DFT results

[DFT (LDA)] AlZnLu in Imma, no. 74: volume = 17.5 A^3/atom
[DFT (LDA)] B₄P₃N in Imm2, no. 44 (remark: doubtful: the gap is so narrow that the bands may be crossed or inverted): calculated band gap E_g = 0.09 eV
[rVV10] Al₂SeSH₂ in P1, no. 1 (remark: doubtful: the cell may not be fully relaxed): highest Γ-point phonon frequency of the simulation cell = 4268 cm-1
[vdW-DF-cx] BiBa₂I in R-3m, no. 166: hole effective mass m_h* harmonically averaged over directions = 0.482 m₀